Calculated properties

| Compound | Case | Functional | Remark | Result |
|---|---|---|---|---|
| SiH3 on Si-precovered (8.2 Si/nm²) Ru/Si-terminated CsCl-type RuSi(110) | 0.97 nm² cell | rev-vdW-DF2 | a pose with a barely broken bond is lower; an adsorbed state may be short-lived | total net Bader charge summed over the adsorbate atoms 0.13 e; adsorbate-induced work function change -0.07 eV; highest unscaled harmonic adsorbate frequency ω_max 2152 cm-1 |
| reaction ZrCp2Cl2* + H* → ZrCpCl2* + CpH* on Si-terminated ZrSi2(021) (axes c < a < b) | - | optB88-vdW//rev-vdW-DF2 | this method puts whole depositions too far uphill | reaction energy with each species adsorbed separately -0.73 eV |
| bare Ir(111) surface | ordered monolayer of the carboxylic acid C8H8O2 (R-COOH → RCOO* + ½ H2, R = benzyl), 3.93 molecules per nm², 2 per cell | rev-vdW-DF2 | this kind of calculation missed its lab check | d_SAM (top uncoated-surface atom to top adsorbate atom, excl. H) 7.0 Å |
| c-boron arsenide | platinum on the boron site (PtB) | DD-RSH-CAM | - | PL FWHM (300 K, electron capture, initial charge +1) 0.21 eV |
| Al(CH3)* on Al/Co-terminated CoAl(110) with 7.7 Al(CH3)/nm² preadsorbed | 0.91 nm² cell | rev-vdW-DF2 | this method missed its lab check on clean surfaces | E_form (ref. Al(s), CH4(g), H2(g)) -0.03 eV; adsorption energy penalty vs. the clean surface (positive = weaker binding) 0.91 eV |
| Si4O5N2 layer on the (001) surface of silicon | added B atom (bonded to 1 O at 1.37 Å and 2 N at 1.46 to 1.51 Å; 4.0 Å into the amorphous Si4O5N2 from the interface) at a Si dangling bond (backed by two N and one O) with B in place of the Si (charge 0; 4.0 Å into the amorphous Si4O5N2 from the interface) in a stack | HSE06 hybrid DFT | one small model of the interface | ground-state intrinsic atomic orbital (IAO) charge on the boron atom 0.56 e |
| IGZO | oxygen recoil atom, layered, Ga/Zn-ordered structure, axes b < a < c, bonded to 1 Ga and 3 In, 182-atom cell at 0 K, kicked along [-1 0.49 -0.37], 60° from pointing at a bonded neighbour, on a line that passes 0.8 Å from the Zn atom 3.7 Å ahead, one trajectory after a recoil of 20.6 eV | r²SCAN molecular dynamics | may be off, as a trajectory didn't conserve energy well; may depend on the k-points and the cell's size | ΔE_pot at 28.47 fs (relative to the pristine crystal) 9.51 eV; ΔE_pot at 41.26 fs (relative to the pristine crystal) 12.65 eV; ΔE_pot at 63.08 fs (relative to the pristine crystal) 13.75 eV; ΔE_pot at 92.71 fs (relative to the pristine crystal) 14.69 eV; ΔE_pot at 139.7 fs (relative to the pristine crystal) 15.79 eV; ΔE_pot at 209.96 fs (relative to the pristine crystal) 12.98 eV |
| Si–H bond-breaking reaction of silicon with HF in aqueous media (cluster model: Si(SiH3)3–H) | 4 further explicit waters, etchant at 1 mol/L, associative path | PBE0-D3(BJ)/SMD//B3LYP-D4 | this method missed its lab check; the change with temperature is unreliable | log10 k (Eyring, per bond, k in s⁻¹, 80 °C, 1 M etchant) -1.8 |
| a shorted capacitor of polar (Pca21) Hf0.5Zr0.5O2 (001) between O-ended IrO2(100) electrodes | 10 cation planes thick, ordered alloy, rutile IrO2 strained to fit the film, abrupt single-domain model, polarization counted from cubic fluorite | r²SCAN+rVV10 | this method missed its lab check; includes any change in the interface's bonding | Φ_n(P away from electrode) − Φ_n(P toward electrode) 2.06 eV; eff. screening length 0.277 Å |
| splitting of the silicon–oxygen bond in Si(OH)3-OH by the joint action of HF and the H3O⁺ cation in water | 3 further explicit waters, etchant at 1 mol/L, its parts already together, associative path | DLPNO-CCSD(T)/CBS//B3LYP-D4 plus ωB97M-V/SMD solvation | this method missed its lab check | relative Gibbs energy of the post-reaction complex (25 °C, separated reactants as zero) -12.4 kJ mol⁻¹ |
| gaseous Te(OiPr)2 | name: diisopropoxotellurium | binary-encounter-Bethe (BEB) theory on Hartree-Fock orbitals with an ωB97M-V threshold | not checked against measurements | 10 eV total electron ionisation (EI) cross-section 0.630 Å²; 12 eV total electron ionisation (EI) cross-section 1.26 Å²; 15 eV total electron ionisation (EI) cross-section 3.04 Å²; 20 eV total electron ionisation (EI) cross-section 7.84 Å²; 30 eV total electron ionisation (EI) cross-section 15.2 Å²; 50 eV total electron ionisation (EI) cross-section 21.5 Å² |
| reaction 2 CoCp2(g) + 5/2 [Al(N(CH3)2)3]2(g) + 5/2 H2(g) → Co2Al5(s) + 15 CH3NCH2(g) + 10 C2H4(g) | - | optB88-vdW//rev-vdW-DF2 | this method missed its lab check, putting depositions too far uphill | free energy of reaction, ΔG_r, at 400 °C and a partial pressure of 1 bar for each gas 0.09 eV |